DFT results

crystal  system  functional  remark  static relative permittivity εr normal to c at constant strain  c-axis static dielectric constant, strain-clamped
(Zn, W)-codoped w-GaN with Zn on 12.5% and W on 4.17% of cation sites  relaxed lattice parameters and positions (zero stress), one Ga40Zn6W2N48 SQS, no configurational averaging  r2SCAN  not checked against measurements  10.87  12.74